r2SCAN with semicore states gives an O atom (bonded to 2 In and 2 Zn at 2.01 to 2.14 Å) in amorphous-phase InGaZnO<sub>4</sub> (defect-free, quenched sample 5) (remark: such values missed their lab check; a learned potential made the glass) a quadrupole coupling C_Q of ¹⁷O of -3.26 MHz.

DFT-r2SCAN predicts that an O atom (bonded to 4 In; 2.99 Å from the defect) at interstitial H (charge -1; as H on metal; nearest metals In at 1.8 Å, In at 1.9 Å, Ga at 2.8 Å, In at 3.4 Å and Ga at 3.5 Å) in a-In–Ga–Zn–O with cation ratio In:Ga:Zn = 2:1:1 (remark: such values missed their lab check; a learned potential made the glass; usually not the lowest form at this charge; the sign means little, as η is near 1) has a quadrupole coupling C_Q of ¹⁷O of 2.02 MHz and a field-gradient asymmetry η of 0.92.

HSE06 on r2SCAN geometries gives an O atom (bonded to 1 In and 3 Zn; 3.46 Å from the defect) at an O vacancy (charge +2; the missing O was bonded to 3 In and 1 Zn; nearest metals Zn at 2.1 Å, In at 2.4 Å, In at 2.6 Å, In at 2.7 Å and Zn at 2.8 Å) in In-Zn-O in the amorphous phase (In:Zn at. ratio 1:1) (remark: such values missed their lab check; a learned potential made the glass) a quadrupole coupling C_Q of ¹⁷O of -1.69 MHz.

LAK on r2SCAN geometries gives an O atom (bonded to 2 Ga and 1 Zn; 3.10 Å from the defect) at an O vacancy holding two H (charge 0; as two H on metals; the missing O was bonded to 2 Ga and 2 Zn; nearest metals Ga at 1.9 Å, Zn at 2.3 Å, Zn at 2.7 Å, Zn at 3.0 Å and Ga at 3.0 Å) in Ga-Zn-O in the amorphous phase (Ga:Zn at. ratio 1:1) (remark: such values missed their lab check; a learned potential made the glass) a quadrupole coupling C_Q of ¹⁷O of 5.83 MHz.

DFT-r2SCAN predicts that an O atom (bonded to 4 Ga; 2.65 Å from the defect) at an O vacancy holding one H (charge -1; as H on metal; the missing O was bonded to 3 Ga; nearest metals Ga at 1.7 Å, Ga at 1.9 Å, Ga at 2.2 Å, Ga at 2.7 Å and Ga at 3.2 Å) in amorphous-phase Ga<sub>2</sub>O<sub>3</sub> (remark: such values missed their lab check; a learned potential made the glass; metals trap two of the electrons, and in HSE06 such forms are almost never as stable as charge +1) has a quadrupole coupling C_Q of ¹⁷O of 3.13 MHz and a field-gradient asymmetry η of 0.36.

DFT-r2SCAN gives an O atom (bonded to 1 Ga and 3 Zn; 3.16 Å from the defect) at an O vacancy (charge +2; the missing O was bonded to 2 Ga and 1 Zn; nearest metals Zn at 2.6 Å, Ga at 3.0 Å, Zn at 3.1 Å, Ga at 3.1 Å and In at 3.1 Å) in amorphous In-Ga-Zn oxide (In:Ga:Zn = 1:1:4) (remark: such values missed their lab check; a learned potential made the glass; includes a lasting rearrangement of the glass) a quadrupole coupling C_Q of ¹⁷O of -3.83 MHz and a field-gradient asymmetry η of 0.36.

LAK on r2SCAN geometries predicts that an O atom (bonded to 2 In, 1 Ga and 1 Zn; 3.53 Å from the defect) at interstitial H (charge +1; as a hydroxyl; nearest metals Zn at 2.3 Å, Ga at 2.4 Å, Zn at 2.7 Å, In at 2.8 Å and Ga at 2.9 Å) in a-In–Ga–Zn–O with cation ratio In:Ga:Zn = 3:1:2 (remark: such values missed their lab check; a learned potential made the glass) has a quadrupole coupling C_Q of ¹⁷O of 1.94 MHz.

DFT-r2SCAN gives an O atom (bonded to 3 In and 1 Zn; 3.67 Å from the defect) at an O vacancy (charge +2; the missing O was bonded to 1 In, 1 Ga and 1 Zn; nearest metals Zn at 2.0 Å, Ga at 2.5 Å, In at 2.5 Å, Zn at 3.2 Å and Ga at 3.6 Å) in a-In–Ga–Zn–O with cation ratio In:Ga:Zn = 4:2:3 (remark: such values missed their lab check; a learned potential made the glass) a quadrupole coupling C_Q of ¹⁷O of 1.24 MHz and a field-gradient asymmetry η of 0.82.

LAK on r2SCAN geometries predicts that an O atom (bonded to 1 In, 1 Ga and 2 Zn; 3.18 Å from the defect) at interstitial H (charge -1; as a hydroxyl; nearest metals Ga at 2.4 Å, Zn at 2.5 Å, Zn at 2.5 Å, In at 2.6 Å and Ga at 2.8 Å) in a-In–Ga–Zn–O with cation ratio In:Ga:Zn = 1:2:1 (remark: such values missed their lab check; a learned potential made the glass; metals trap two of the electrons, and in HSE06 such forms are almost never as stable as charge +1) has a quadrupole coupling C_Q of ¹⁷O of -1.56 MHz.

DFT-r2SCAN predicts that an O atom (bonded to 4 Zn at 1.97 to 2.03 Å) in amorphous In-Ga-Zn oxide (In:Ga:Zn = 1:1:2) (defect-free, quenched sample 3) (remark: such values missed their lab check; a learned potential made the glass; the sign means little, as η is near 1) has a quadrupole coupling C_Q of ¹⁷O of -2.43 MHz and a field-gradient asymmetry η of 0.94.

HSE06 on r2SCAN geometries predicts that an O atom (bonded to 3 In at 2.04 to 2.06 Å) in amorphous In-Ga-Zn oxide (In:Ga:Zn = 10:1:1) (defect-free, quenched sample 4) (remark: such values missed their lab check; a learned potential made the glass) has a quadrupole coupling C_Q of ¹⁷O of 4.20 MHz.

HSE06 on r2SCAN geometries predicts that an O atom (bonded to 2 In, 1 Ga and 1 Zn at 1.92 to 2.26 Å) in a-In–Ga–Zn–O with cation ratio In:Ga:Zn = 2:2:1 (defect-free, quenched sample 7) (remark: such values missed their lab check; a learned potential made the glass) has a quadrupole coupling C_Q of ¹⁷O of 1.89 MHz.